Simulation summary

| Formula | Symmetry | System | Method | Remark | Result | experiment |
|---|---|---|---|---|---|---|
| ordered Sc0.5Al0.5N | P3m1, no. 156 | - | revPBE | doubtful: it includes the strain energy of another functional's geometry | formation energy per atom -1.30 eV/atom | - |
| CdHg2S3 | P3m1 | (11-20) surface, 8.3 Å film | MACE-MPA-0 (machine-learned potential) | - | E_surf 0.20 J m-2 | - |
| ordered In0.5Ga0.5S | P-3m1, no. 164 | 2D sheet, 2 layers | PBE+D3 | - | hole conductivity effective mass (directional harmonic mean) 5.365 m0 | - |
| rock-salt CdSe (110) surface | - | 4.0 Å film | DFT-r2SCAN | - | electron affinity 4.16 eV | CdSe (P63mc): electron affinity = 4.95 eV (approximate value) |
| Sn6CoAu5 | P-3m1, no. 164 | V_Au[0] (site 3 of 3), 36-atom cell, from the pure elements | PET-OMat-S (machine-learned potential) | - | E_f 1.10 eV | - |
| Ga2NAs | P3m1 | neutral N vacancy, 36-atom cell | DFT-PBEsol | doubtful: a label or description may not fit the structure that was computed | DOS near EF (about ±0.4 eV) 0.163 states/eV per atom | - |
| InSc2Y2N5 | R3m, no. 160 | Sc_Y[0] (site 1 of 2), 30-atom cell, from the pure elements | DFT-PBEsol | - | E_f -0.36 eV | - |
| Pt2Mo-type Ni2V (001) surface | - | 3.8 Å film | DFT-PBE | doubtful: it includes the strain energy of another functional's geometry | E_surf 2.66 J m-2 | - |
| ThFe2CSi | Cmcm | (100) surface, 3.9 Å film | DFT-PBEsol | - | calculated bandgap 0.00 eV | - |
| GeO2 | Pa-3, no. 205 | - | DFT-HSE06 | - | calculated largest Eg near the Fermi energy 2.428 eV; calculated occupied-unoccupied gap 2.428 eV | GeO2 (rutile, P42/mnm): band gap = 4.68 eV |
| WVS4 | C2/m | - | optB88-vdW | doubtful | DOS near EF (about ±0.4 eV) 0.447 states/eV per atom | - |
| GaAlN2 | P3m1 | (11-20) surface, 6.3 Å film | PBE0@PBE | - | electron affinity 2.98 eV | - |